MgPbF₆(112̄0) slab (R3̄), film 8.0 angstroms in thickness by r2SCAN meta-GGA => ionization potential 9.63 eV